First-principles data

compound; space group; case; theory; remark; result
TaC; Fm-3m; free-standing 1.12 nm thick (100) film, 5 atomic layers, 300 K, current along [001]; r²SCAN; not checked against measurements; "ballistic conductance per width (Fermi level shifted by -0.2 eV) 13.8 G₀/nm; ballistic conductance per width (Fermi level shifted by -0.1 eV) 13.8 G₀/nm; ballistic conductance per width (Fermi level shifted by +0.1 eV) 13.8 G₀/nm; ballistic conductance per width (Fermi level shifted by +0.2 eV) 13.8 G₀/nm"
wurtzite aluminum nitride; #186; Zr–O complex (Zr(Al)–O(N)), charge -1, Cs symmetry, atom: the defect's O, with 3 Al and 1 Zr as neighbours; RPBE at r2SCAN's lattice; -; single-atom (Einstein) wavenumber (stiffest axis, with all other atoms held) 704 cm-1